DFT results

| Crystal | Space group | Theory | Remark | B0 [GPa] |
|---|---|---|---|---|
| LuCu4In | F-43m, #216 | PET-OMat-S (machine-learned potential) | - | 99 |
| LaSn2 | I4_1/amd, #141 | HSE06 | doubtful: the cell is unstable against strain in DFT | 55 |
| K4ZnSb2 | R-3m | PET-MAD-S 1.6 (machine-learned potential) | - | 13 |
| ordered Hg0.2Zn0.8S | I-4m2, #119 | PBEsol | - | 75 |
| BaZnAg3 | I4mm, #107 | HSE06 | - | 44 |
| CoAg4Sn | C2/m | PBEsol | - | 117 |
| ordered Al0.5In0.5WO4 | P-3m1, #164 | PET-OMat-S (machine-learned potential) | - | 37 |
| Hf2Nb5VS12 | P1, #1 | PBEsol | - | 66 |
| KNaPbHgCl6 | R3, #146 | PBEsol | - | 27 |
| copper selenophosphate (Cu3PSe4) | P-43m, #215 | SevenNet-l3i5 (machine-learned potential) | - | 65 |
| Hf2TiRh | P4/mmm, #123 | PBEsol | - | 147 |
| Ba2SrSiCl2 | Immm | optB88-vdW | - | 25 |
| SnBiTe3 | R-3, #148 | rVV10 | - | 26 |
| Ti5Fe | P4/mmm, #123 | HSE06 | - | 139 |
| MgYZn2Al | I-4m2, #119 | HSE06 | - | 68 |
| Cs2Sr2SbAs | P4mm | PBEsol | - | 17 |
| Ti3VCN3 | R3m, #160 | PET-MAD-S 1.6 (machine-learned potential) | - | 258 |
| Ga2Al2P3Bi | P3m1, #156 | PET-OMAD-S (machine-learned potential) | - | 68 |
| ZrSc3Mo6Cr2 | R3m, #160 | PBEsol | - | 177 |
| LuAlWO6 | P312, #149 | PET-OMAD-S+D3(BJ) (machine-learned potential) | - | 129 |
| Hf4CB3 | Pm-3m | HSE06 | - | 190 |
| NiCN2 | R-3m | PET-OMat-S (machine-learned potential) | - | 143 |
| Co3ZnAl2 | P4/mmm | HSE12 | - | 194 |
| AuAgSn | F-43m | LDA | - | 102 |
| Mg2AgAlS4 | I-42m | PET-OMAD-S+D3(BJ) (machine-learned potential) | - | 67 |
| La2Co5PtAl4 | Cmmm, #65 | PBEsol | - | 136 |
| ordered K0.5Rb1.5LiBi | Pm, #6 | MACE-MPA-0 (machine-learned potential) | - | 12 |
| Mg4PdSn | I422 | PET-OMat-S (machine-learned potential) | - | 56 |
| In2AlNAs2 | P3m1, #156 | PBEsol | - | 74 |
| IrGaS | Pmn2_1, #31 | GAM | - | 81 |
| V2AgCu | P4mm, #99 | PET-MAD-S 1.6 (machine-learned potential) | - | 148 |
| CaCdGe | P4/nmm, #129 | PBEsol | - | 54 |